Computed values

Cd3ZnS4 (space group No. 8) (+2.4% uniaxial strain along [100], other dimensions held) was studied in DFT-r2SCAN, where its me* equals 0.16 m_0.
Sn2GeSiO8 (space group No. 10) was studied in PBE+D3(BJ), where its me* equals 0.23 m_0.